First-principles data

compound & symmetry & system & method & remark & result & measured \\
\hline
Cu3CTe & Amm2 & - & WC & - & density of electronic states g(E) within roughly 0.2 eV on either side of the Fermi level 0.505 states/eV per atom & - \\
INbP & P3m1 & - & PBEsol+SOC & - & density of electronic states g(E) within roughly 0.2 eV on either side of the Fermi level 0.992 states/eV per atom; Fermi-surface average of v$_F$ 2.995 10⁵ m/s & - \\
ordered Sn$_{0.25}$Si$_{0.25}$Ge$_{0.5}$ & R3m & +2.4% biaxial strain in the (0001) plane & LAK & - & density of electronic states g(E) within roughly 0.2 eV on either side of the Fermi level 0.028 states/eV per atom & - \\
ordered Hf$_{0.5}$Zr$_{0.5}$N & P4/mmm & -0.8% biaxial strain in the (001) plane & PW91 & - & density of electronic states g(E) within roughly 0.2 eV on either side of the Fermi level 0.317 states/eV per atom; Fermi-surface average of v$_F$ 9.853 10⁵ m/s; strain energy per atom 3.101 meV/atom; average of the two in-plane principal stresses (tension taken as positive) -5.078 GPa & - \\
C$_3$PbSi$_3$Sn & P3m1 & +0.8% biaxial strain in the (0001) plane & rev-vdW-DF2 & doubtful: the k-mesh, or the interpolation on it, may be too coarse & density of electronic states g(E) within roughly 0.2 eV on either side of the Fermi level 0.239 states/eV per atom & - \\
FeNi$_3$ & R-3m & +3% biaxial strain in the (0001) plane & PW91 & - & density of electronic states g(E) within roughly 0.2 eV on either side of the Fermi level 1.242 states/eV per atom; Fermi-surface average of v$_F$ 2.622 10⁵ m/s; degree of spin polarisation around E$_F$ -72.79 %; maximum local spin moment 2.671 μ_B & unstrained FeNi3 (phase not stated): ordered moment 2.97 μB (for Fe, ordered alloy, order about 0.9 assumed, neutron diffraction) \\
NZr & P6$_3$/mmc & +1% uniaxial strain along [0001], other dimensions held & r2SCAN meta-GGA & - & density of electronic states g(E) within roughly 0.2 eV on either side of the Fermi level 0.279 states/eV per atom; strain energy per atom 1.981 meV/atom; uniaxial stress (+ tensile, − compressive) 5.386 GPa & - \\
hexagonal Pd2Ge & P-62m & - & DFT (PBE) & - & density of electronic states g(E) within roughly 0.2 eV on either side of the Fermi level 0.239 states/eV per atom & - \\
ordered Sn$_{0.5}$Ge$_{0.25}$Si$_{0.25}$ & Pmm2 & - & r²SCAN+D3(BJ) & doubtful & density of electronic states g(E) within roughly 0.2 eV on either side of the Fermi level 0.032 states/eV per atom & - \\
CoFe$_3$ & Cmmm & -1.5% uniaxial strain along [010] & DFT (PBE) & - & density of electronic states g(E) within roughly 0.2 eV on either side of the Fermi level 0.730 states/eV per atom; Fermi-surface average of v$_F$ 3.571 10⁵ m/s; degree of spin polarisation around E$_F$ -14.75 %; maximum local spin moment 2.497 μ_B; strain energy per atom 2.033 meV/atom; uniaxial stress (+ tensile, − compressive) -3.530 GPa & - \\
CoTe$_2$ & P6$_3$/mmc & - & r2SCAN meta-GGA & - & density of electronic states g(E) within roughly 0.2 eV on either side of the Fermi level 0.580 states/eV per atom & - \\
LiTaF3 & P63/mmc & -0.8% uniaxial strain along [1-100] & DFT (PBE) & - & density of electronic states g(E) within roughly 0.2 eV on either side of the Fermi level 0.915 states/eV per atom; strain energy per atom 0.005 meV/atom; uniaxial stress (+ tensile, − compressive) -0.050 GPa & - \\